[HISS] Y2ScGa6 (No. 191), (10-10) face, 12.7 Å thick film: calculated E_gap = 0.00 eV